Crystal & Symmetry & Method & Heat of formation [eV/atom] \\
\hline
Nb$_3$Ni & Pm$\bar{3}$n & SevenNet-0 (machine-learned potential) & -0.03 \\